CaNiP2O7 (P-1) / r2SCAN+U / n-type DOS effective mass: 29 m_e / conduction band effective density of states N$_{c}$ at room temperature: 4e+21 cm^-3 / separation between the lowest conduction band and the next one of the same spin: 0.02 eV / hole effective mass m$_{p}$*: 16 m_e / valence-band density-of-states effective mass: 12 m_e / N$_{v}$ at room temperature: 1.1e+21 cm^-3
tetragonal GaRuFeHf (I-4m2) / DFT-r2SCAN / magnitude of C$_{Q}$(Ga): 0.996 MHz / max. NQR freq. (Ga): 0.516 MHz
ZrTaRu2 (P4/mmm) / DFT-r2SCAN / Zr 4d contribution to N(E$_{F}$) in states per eV per Zr atom: 0.39 / Ta 5d contribution to N(E$_{F}$) in states per eV per Ta atom: 0.92 / Ru 4d contribution to N(E$_{F}$) in states per eV per Ru atom: 0.74
tetragonal AlTlRb$_{2}$O$_{4}$ (I-4) / r2SCAN shifted to the HSE06 gap / refractive index at 589 nm (E ⊥ c): 1.89 / n (E ∥ c, λ = 589 nm): 1.83
rhombohedral ZrInTe$_{2}$ (R3m) / r2SCAN+rVV10 / average atomic basin volume of indium from Bader analysis: 29.1 Å3 / average atomic basin volume of zirconium from Bader analysis: 15.7 Å3 / average atomic basin volume of tellurium from Bader analysis: 35.9 Å3
LiAgZn2F8 (Cmmm) / DFT-r2SCAN / n-type DOS effective mass: 6.2 m_e / conduction band effective density of states N$_{c}$ at room temperature: 3.8e+20 cm^-3 / hole effective mass m$_{p}$*: 2.1 m_e / valence-band density-of-states effective mass: 9.6 m_e / N$_{v}$ at room temperature: 7.5e+20 cm^-3 / E(VB) − E(VB−1): 0.14 eV
trigonal AlNiTlF$_{6}$ (P312) / r2SCAN+U / calculated minimum vertical gap between the valence and conduction bands: 5.04 eV / calculated band gap in the presence of spin-orbit coupling: 4.74 eV
monoclinic RuInSr$_{2}$O$_{6}$ (P2$_{1}$/c) / DFT-r2SCAN / magnitude of C$_{Q}$(In): 13.5 MHz / max. NQR freq. (In): 2.20 MHz / electric field gradient V$_{zz}$ at Ru: -0.38 ×10²¹ V/m² / η$_{Q}$(Ru): 0.83 / magnitude of C$_{Q}$(Ru): 4.27 MHz / max. NQR freq. (Ru): 1.16 MHz
LaTaON2 (Fmmm) / DFT-r2SCAN / electron effective mass along c: 0.22 m_e / conduction-band effective mass along a: 0.47 m_e / electron effective mass along [010]: 0.99 m_e
Ti2Ni2Ga (P42/mnm) / DFT-r2SCAN / number of 3d electrons per titanium atom in filled states: 2.9 / band center ε_3d − E$_{F}$ of occupied Ti states: -2.05 eV / number of 3d electrons per nickel atom in filled states: 8.8 / band center ε_3d − E$_{F}$ of occupied Ni states: -2.43 eV / number of 4s electrons per gallium atom in filled states: 1.2 / band center ε_4s − E$_{F}$ of occupied Ga states: -6.93 eV
hexagonal Ga$_{3}$Co$_{2}$Hf (P6/mmm) / DFT-r2SCAN / average Bader charge of Hf: 1.57 e / average Bader charge of Co: -0.62 e / average Bader charge of Ga: -0.11 e
Y12Ni6Zn (Im-3) / DFT-r2SCAN / d(log moment)/d(log volume): 6.14 / B: 56.2 GPa